Simulation summary

[transition-state theory on r²SCAN+rVV10 (no better than guessing on published processes)] clean C54-TiSi2(001) relative to a-SiO2 with a surface coverage of 4.1 OH nm⁻², initial uptake of (1-ethyl-1,4-cyclohexadiene)(ethylbenzene)ruthenium with no inhibitor, precursor pressure at the surface 10 Pa (remark: this method missed its lab check on sticking probabilities; first steps on ideal surfaces, not a film's selectivity; one patch of a glass that a learned potential made; the limits are for a further step that takes 1 s or no time; the reference surface relaxed to a lower form; the slab has a lower form; this approach missed its lab check on selectivity; uptake on SiO2 is rough; uptake on TiSi2(001) may be too high): lower limit of log10 of the uptake rate on TiSi2(001) over that on SiO2 (150 °C) = 0.0, upper limit of log10 of the uptake rate on TiSi2(001) over that on SiO2 (150 °C) = 4.4, upper limit of log10 of the uptake rate on TiSi2(001) over that on SiO2 (350 °C) = 8.5